Computed values

r2SCAN+D3(BJ) gives rhombohedral BiPSe3 in R3m (at a pressure of 3 GPa) a lattice constant a of 3.821 Å, a lattice constant c of 27.42 Å, a density of 6.854 g/cm³, a mean distance to the nearest neighbour of 2.679 Å and a mean distance from the P site to its 6 nearest neighbours of 2.628 Å.
r2SCAN meta-GGA gives orthorhombic GaAl7N8 in Cmmm a lattice constant a of 5.742 Å, a lattice constant b of 16.24 Å, a lattice constant c of 2.871 Å, a density of 4.598 g/cm³, a mean distance to the nearest neighbour of 2.011 Å and a shortest distance from Al to its first shell of neighbours of 1.997 Å.